Calculated properties

When Ti on Ge's site in alpha-GeTe (space group R3m) is calculated with HSE06 (remark: this method missed its lab check on levels), the ZPL (e⁻ capture at q = +1) is 0.53 eV, the relaxation energy for electron capture in charge state +1 is 0.15 eV, the average phonon energy for electron capture in charge state +1 is 14 meV, the lower-bound estimate of the Huang–Rhys parameter S for electron trapping in charge state +1 is 10.9, the classical barrier for nonradiative electron capture in the +1 charge state is 0.25 eV and the luminescence band maximum for radiative capture of an electron by the defect with charge +1 is 0.38 eV.
When a substitutional K impurity at the Zn site in zinc monoxide is calculated with DD-RSH-CAM (remark: a lower state may be missing; this method missed its lab check on levels), the ZPL (e⁻ capture at q = 0) is 2.39 eV, the relaxation energy for electron capture in charge state 0 is 1.08 eV, the average phonon energy for electron capture in charge state 0 is 43 meV, the lower-bound estimate of the Huang–Rhys parameter S for electron trapping in charge state 0 is 25.0, the classical barrier for nonradiative electron capture in the 0 charge state is 0.40 eV and the luminescence band maximum for radiative capture of an electron by the defect with charge 0 is 1.31 eV.
When the $\mathrm{F_{O}}$ defect in hexagonal GeO$_{2}$ is calculated with r²SCAN with HSE06 band edges (remark: this method missed its lab check on levels), the ZPL energy for hole capture by the -1 charge state is 3.63 eV, the E$_{rel}$ (h⁺ capture at q = -1) is 1.93 eV, the mean phonon energy ħω for hole capture at q = -1 is 36 meV, the classical barrier ΔE$_{b}$ for non-radiative hole capture in the -1 charge state is 0.38 eV and the emission FWHM at 300 K for hole capture in charge state -1 is 0.80 eV.
When the $\mathrm{Ga_{W}}$ defect in 2H-Se$_{2}$W is calculated with r²SCAN+rVV10 with HSE06 band edges (remark: this method missed its lab check on levels), the ZPL (e⁻ capture at q = 0) is 0.92 eV, the relaxation energy for electron capture in charge state 0 is 0.08 eV and the spectral width of the emission at T = 300 K (e⁻ capture, initial q = 0) is 0.15 eV.
We ran DD-RSH-CAM on the $\mathrm{Br_{Ge}}$ defect in zinc-blende GeSi (remark: a lower state may be missing; a charge may not be stable) and found that its ZPL energy for hole capture by the 0 charge state is 0.69 eV, its E$_{rel}$ (h⁺ capture at q = 0) is 0.21 eV, its mean phonon energy ħω for hole capture at q = 0 is 20 meV, its HR factor S, lower limit (h⁺ capture, charge state 0) is 10.6, its classical barrier ΔE$_{b}$ for non-radiative hole capture in the 0 charge state is 0.28 eV and its PL peak position for radiative hole capture by the 0 charge state is 0.49 eV.
We ran r²SCAN with HSE06 band edges on the $\mathrm{Fe_{i}}$ defect in B$_{4}$C (space group Cm, no. 8) (remark: a lower state may be missing) and found that its ZPL (e⁻ capture at q = +1) is 1.97 eV, its relaxation energy for electron capture in charge state +1 is 0.32 eV, its average phonon energy for electron capture in charge state +1 is 68 meV, its lower-bound estimate of the Huang–Rhys parameter S for electron trapping in charge state +1 is 4.7, its classical barrier for nonradiative electron capture in the +1 charge state is 2.15 eV and its spectral width of the emission at T = 300 K (e⁻ capture, initial q = +1) is 0.37 eV.
When the $\mathrm{Cu_{i}}$ defect in hexagonal La$_{2}$O$_{3}$ (space group P-3m1, no. 164) is calculated with HSE06 (remark: a lower state may be missing; this method missed its lab check on levels), the ZPL (e⁻ capture at q = +2) is 3.94 eV, the relaxation energy for electron capture in charge state +2 is 1.91 eV, the average phonon energy for electron capture in charge state +2 is 43 meV, the classical barrier for nonradiative electron capture in the +2 charge state is 0.54 eV, the luminescence band maximum for radiative capture of an electron by the defect with charge +2 is 2.03 eV and the spectral width of the emission at T = 300 K (e⁻ capture, initial q = +2) is 0.82 eV.
We ran DD-RSH-CAM on the $\mathrm{W_{i}}$ defect in ferroelectric LiNbO$_{3}$ (remark: a lower state may be missing; an unsure finite-size correction; the guest may have taken a host atom's site; this method missed its lab check on levels) and found that its ZPL energy for hole capture by the +5 charge state is 3.89 eV, its E$_{rel}$ (h⁺ capture at q = +5) is 1.48 eV, its mean phonon energy ħω for hole capture at q = +5 is 80 meV, its HR factor S, lower limit (h⁺ capture, charge state +5) is 18.5, its classical barrier ΔE$_{b}$ for non-radiative hole capture in the +5 charge state is 0.98 eV and its PL peak position for radiative hole capture by the +5 charge state is 2.41 eV.